{"formula": "vanadium niobium tantalum oxide (VNb2TaO8)", "sg": "P2/m", "case": "ε_biax = -1.5% in the (100) plane", "xc": "DFT-PBEsol", "net magnetic moment μ [μB per atom]": 0.19}
{"formula": "strontium hafnium manganese oxide (Sr2HfMnO6)", "sg": "P4/mmm", "case": "+4.5% axial strain along [100] at fixed cross-section", "xc": "DFT-PBE", "remark": "not the ground state", "net magnetic moment μ [μB per atom]": 0.30}